Calculated properties

Formula & Symmetry & System & Functional & Result \\
\hline
C2 Mg1 O6 Sr1 & R-3, No. 148 & -1% (0001) biaxial strain & DFT-r2SCAN & softest optical mode frequency at q = 0 (negative if unstable) 92.88 cm-1; ⟨ε$_{∞}$⟩ 2.616; n$_{∞}$ (orientational average) 1.617; Δn (n$_{e}$ − n$_{o}$) -0.160 \\
Ti2CuPd5 & I4/mmm & -3.6% biaxial strain in the (001) plane, other dimensions held & CHGNet 0.3.0 (machine-learned potential) & softest optical mode frequency at q = 0 (negative if unstable) 51.04 cm-1 \\
Ag1 Cu8 & I4/mmm, No. 139 & - & DFT-PBEsol & softest optical mode frequency at q = 0 (negative if unstable) 122.5 cm-1 \\
In2PbCl6 & R3 & - & DFT-PBEsol & softest optical mode frequency at q = 0 (negative if unstable) 37.03 cm-1; ⟨ε$_{∞}$⟩ 4.008; n$_{∞}$ (orientational average) 2.002; Δn (n$_{e}$ − n$_{o}$) 0.009 \\
Mg3 S1 Te4 Zn2 & Cm, No. 8 & keeping the Cd$_{3}$Zn$_{2}$STe$_{4}$ lattice & DFT-r2SCAN & softest optical mode frequency at q = 0 (negative if unstable) 48.34 cm-1 \\
V2Zn5Pt & C222 & - & DFT-r2SCAN & softest optical mode frequency at q = 0 (negative if unstable) 24.09 cm-1 \\
Pt5 Ru1 & C2/m, No. 12 & - & DFT-PBEsol & softest optical mode frequency at q = 0 (negative if unstable) 87.32 cm-1 \\
Cu4 Mg1 Zr1 & F-43m, No. 216 & - & PET-OMat-S (machine-learned potential) & softest optical mode frequency at q = 0 (negative if unstable) 103.8 cm-1 \\
CuAu-ordered Ga$_{0.5}$Al$_{0.5}$N & P-4m2, No. 115 & under 6 GPa & DFT-r2SCAN & softest optical mode frequency at q = 0 (negative if unstable) 272.7 cm-1; direction-averaged lattice contribution to the thermal conductivity at 300 K 173.1 W/m-K; phonon thermal conductivity κ$_{ph}$ in the plane normal to c at 300 K 189.5 W/m-K; lattice thermal conductivity parallel to c (300 K) 140.4 W/m-K; isotropic average of the lattice thermal conductivity tensor at 300 K in the absence of isotopic disorder 188.5 W/m-K \\
Pt3 S1 Se2 Te3 & P3m1, No. 156 & ε_[1-100] = +3%, uniaxial & rVV10 & softest optical mode frequency at q = 0 (negative if unstable) 26.51 cm-1 \\
Au3Cu & I4/mmm & - & DFT-HSE06 & softest optical mode frequency at q = 0 (negative if unstable) 73.60 cm-1 \\
Hf2 S5 Se1 Ti1 & Cm, No. 8 & ε_[100] = +4.5%, uniaxial & r2SCAN+D3(BJ) & softest optical mode frequency at q = 0 (negative if unstable) -38.26 cm-1 \\
C1 N1 Ti3 W1 & Amm2, No. 38 & - & DFT-PBEsol & softest optical mode frequency at q = 0 (negative if unstable) -40.02 cm-1 \\
C4 Nb2 Ti1 W1 & P3m1, No. 156 & - & DFT-PBEsol & softest optical mode frequency at q = 0 (negative if unstable) 46.84 cm-1 \\
O4 Sb1 Y1 & P2$_{1}$/c, No. 14 & - & DFT-r2SCAN & softest optical mode frequency at q = 0 (negative if unstable) 68.46 cm-1; ⟨ε$_{∞}$⟩ 3.935; n$_{∞}$ (orientational average) 1.984 \\
Mg1 Ru1 Sn1 & Pmmm, No. 47 & - & DFT-PBEsol & softest optical mode frequency at q = 0 (negative if unstable) 130.9 cm-1 \\
Cs1 H1 S1 & P2$_{1}$/m, No. 11 & +1% (010) biaxial strain & DFT-PBEsol & softest optical mode frequency at q = 0 (negative if unstable) 16.82 cm-1; ⟨ε$_{∞}$⟩ 2.963; n$_{∞}$ (orientational average) 1.721 \\
β-PbO$_{2}$ & - & +2.4% (100) biaxial strain & DFT (LDA) & softest optical mode frequency at q = 0 (negative if unstable) 57.22 cm-1 \\
Be2HgSSe2 & Cmc21 & - & DFT-r2SCAN & softest optical mode frequency at q = 0 (negative if unstable) 41.71 cm-1; ⟨ε$_{∞}$⟩ 6.600; n$_{∞}$ (orientational average) 2.569 \\
Cs1 Li2 Rb1 Se2 & P4mm, No. 99 & - & SG4 & softest optical mode frequency at q = 0 (negative if unstable) 60.91 cm-1; ⟨ε$_{∞}$⟩ 4.412; n$_{∞}$ (orientational average) 2.101; Δn (n$_{e}$ − n$_{o}$) -0.072 \\
Ga5N2P3 & Imm2 & - & PET-OMAD-S (machine-learned potential) & softest optical mode frequency at q = 0 (negative if unstable) 77.07 cm-1 \\
Al1 Mo5 & Cmmm, No. 65 & - & DFT-PBEsol & softest optical mode frequency at q = 0 (negative if unstable) 115.4 cm-1; electron-phonon interaction constant lambda 0.656; 300 K electron mean free path 3.076 nm \\
Ni1 Ru1 W2 & Pmm2, No. 25 & ε_[001] = +1%, uniaxial & DFT-PBEsol & softest optical mode frequency at q = 0 (negative if unstable) 81.14 cm-1 \\
Mg4 S2 Te3 Zn1 & R3m, No. 160 & - & DFT-PBEsol & softest optical mode frequency at q = 0 (negative if unstable) 26.97 cm-1 \\